DFT results

With r2SCAN-D4/SMD//B3LYP-D4 with no outer waters, we obtain for the aqueous conversion of [In(C3H6NO2)(H2O)4]²⁺ (octahedral, singlet, ligand bound by 1 amine N and 1 carboxyl O) to [In(C3H7NO2)(OH)(H2O)4]²⁺ (octahedral, singlet, ligand bound by 1 carboxyl O, protonated at amine N) (balanced by liquid water; ligand, in any protonation state: L-alaninate) (remark: not checked against measurements) a standard Gibbs free energy change at 25 °C of -4.3 kJ/mol.

Calculations on the gas-phase DEA reaction BClI2 + e⁻ → BClI⁻ + I with CCSD(T)//ωB97X-D3(BJ) (remark: not checked against measurements) yield a 0 K thermochemical threshold energy of 1.54 eV.

Calculations on the Si(NHSiH3)(NH2)2-NH2 + H2O reaction in aqueous solution (Si–N cleavage, silicon nitride cluster model) (neat H₂O, associative path, 3 added explicit H₂O) with ωB97M-V/SMD//B3LYP-D4 (remark: this method missed its lab check) yield a G_rel of the 4th TS (Si–N bond-breaking step, 25 °C, separated reactants as reference) of -7.2 kJ/mol and a relative Gibbs energy of the post-reaction complex (25 °C, separated reactants as zero) of -49.9 kJ/mol.

Calculations on a free pair of neutral potassium and silver atoms (most stable electronic state found, E = 0 for the dissociated atoms) with scalar-relativistic LDA (remark: not checked against measurements) yield an interatomic potential at 0.6 Å of 918.3 eV, an interatomic potential at 0.7 Å of 536.9 eV, an interatomic potential at 0.8 Å of 315.6 eV, an interatomic potential at 0.9 Å of 192.4 eV, an interatomic potential at 1 Å of 121.7 eV and an interatomic potential at 1.1 Å of 78.96 eV.

With harmonic transition-state theory on rev-vdW-DF2, we obtain for the reaction Ti(CH3)2Cp2* → Ti(cyclo[CCHCHCHCH])(CH3)2(Cp)* + H* on Si-terminated C49-TiSi2(021) (axes a < c < b) (remark: this method missed its lab check on barriers; the barrier may be far too high, as the path may not begin at the reactant's lowest pose) a log10 k_f(200 °C) in s⁻¹ of -0.4, a log10 k_f(300 °C) in s⁻¹ of 2.1, a log10 k_f(400 °C) in s⁻¹ of 3.8, a log10(k_rev/s⁻¹) at 300 °C, per site at unit coverages of -0.2 and a log₁₀ of the surface reaction probability per collision from the gas phase at 300 °C of -5.6.

Calculations on a suspended 0.97 nm diameter [110]-oriented nanowire of Ir (Fm-3m, cubic) (14 atoms per unit cell, T = 300 K, transport along the wire axis) with r²SCAN (remark: not checked against measurements; magnetic here, unlike the bulk, perhaps spuriously; functionals differ widely on its moments) yield a ballistic conductance of 16.4 G₀, a G_ballistic/A of 1.73 ×10¹⁵ S/m², a ratio of ballistic conductance per cross-sectional area to that of the bulk of 0.864, a bulk-normalized conductivity (CRTA, same τ as bulk) of 0.623 and a majority-spin fraction of the ballistic conductance of 49 %.

Calculations on an ordered monolayer of the silanetriol C11H26O3Si (O-H* + R-Si(OH)3 → O-Si(OH)2R* + H2O, R = undecyl) on hydroxylated α-Al2O3(0001), with 15.3 bridging OH per nm² with optB88-vdW on rev-vdW-DF2 geometries (remark: this kind of calculation missed its lab check; the silanes aren't cross-linked) yield a preferred areal density based on per-molecule energy (3.41 versus 5.11) of 3.41 molecules/nm².

With transition-state theory with Eckart tunneling on PW6B95-D3(BJ)//ωB97X-D3(BJ), we obtain for the abstraction reaction Al(C2H5)3 + CH3 → Al(CH3CH)(C2H5)2 + CH4 in the gas phase a base-10 logarithm of the limiting high-pressure rate constant k_∞ in cm³ molecule⁻¹ s⁻¹ at 100 °C of -15.6, a base-10 logarithm of the limiting high-pressure rate constant k_∞ in cm³ molecule⁻¹ s⁻¹ at 200 °C of -15.0, a base-10 logarithm of the limiting high-pressure rate constant k_∞ in cm³ molecule⁻¹ s⁻¹ at 300 °C of -14.6 and a base-10 logarithm of the limiting high-pressure rate constant k_∞ in cm³ molecule⁻¹ s⁻¹ at 400 °C of -14.2.